Simulation summary

| compound | space group | functional | formation energy [eV/atom] |
|---|---|---|---|
| Cu2CrSe4 | P-42m | r²SCAN+rVV10 | -0.29 |
| ScPd4Ga | C2/m, No. 12 | r2SCAN meta-GGA | -0.73 |
| Ru6Al5Si | Cmmm | r2SCAN meta-GGA | -0.74 |
| Rb3KTl2H6 | P-3m1 | r2SCAN meta-GGA | -0.18 |
| BaInGa2Sn | Imm2, No. 44 | r2SCAN meta-GGA | -0.45 |
| La3Mg7Cu4 | C2/m, No. 12 | r2SCAN meta-GGA | -0.10 |
| V2Ni13 | P-1, No. 2 | r2SCAN meta-GGA | -0.09 |
| Pb3SI3Br | P21/m | r²SCAN+rVV10 | -0.79 |
| Li5AsS4Br2 | Amm2 | r2SCAN meta-GGA | -1.19 |
| K5Li2EuF10 | Pnma, No. 62 | r2SCAN meta-GGA | -3.25 |
| Pt8InGa2 | C2/m | r2SCAN meta-GGA | -0.41 |
| Ta5VRh2 | P-4m2, No. 115 | r2SCAN meta-GGA | -0.34 |